rhombohedral NaTaO3 [R3m, no. 160] was studied in r²SCAN+rVV10, where its magnetization M equals 0.00 μ_B/atom.
orthorhombic HgSCN [Pnnm, no. 58] was studied in r2SCAN, where its magnetization M equals 0.00 μ_B/atom.
rhombohedral Li2Zn2Se3 [R-3m, no. 166] was studied in HSE06+D3, where its magnetization M equals 0.00 μ_B/atom.
Rb2SiP2 [Ibam] was studied in r²SCAN+rVV10, where its magnetization M equals 0.00 μ_B/atom.
tetragonal Na2MnSbCl [P4/nmm, no. 129] was studied in r²SCAN+rVV10, where its magnetization M equals 0.00 μ_B/atom.
4Hb-TaSe2 [P63/mmc] was studied in PBEsol, where its magnetization M equals 0.00 μ_B/atom.
hexagonal NbNiSn [P63mc, no. 186] was studied in r2SCAN, where its magnetization M equals 0.00 μ_B/atom.
Within r2SCAN, cubic Li2CuAs [F-43m, no. 216] is found to have a magnetization M of 0.00 μ_B/atom.
monoclinic SrS2 [C2/c, no. 15] was studied in r2SCAN, where its magnetization M equals 0.00 μ_B/atom.
orthorhombic Cs2SrCl4 [Pbam, no. 55] was studied in r²SCAN+rVV10, where its magnetization M equals 0.00 μ_B/atom.
Within r²SCAN+rVV10, trigonal Na2PtC2 [P-3m1, no. 164] is found to have a magnetization M of 0.00 μ_B/atom.
Within r2SCAN, tetragonal La2PtH4 [I4/mmm, no. 139] is found to have a magnetization M of 0.00 μ_B/atom.
tetragonal CdBrF [P4/nmm, no. 129] was studied in r²SCAN+rVV10, where its magnetization M equals 0.00 μ_B/atom.
monoclinic K2CuVO5 [P21/m, no. 11] was studied in r²SCAN+rVV10, where its magnetization M equals 0.00 μ_B/atom.
Within r2SCAN, LiMgIn [P3m1] is found to have a magnetization M of 0.00 μ_B/atom.
Within r²SCAN+rVV10, YbO [Fm-3m] is found to have a magnetization M of 0.00 μ_B/atom.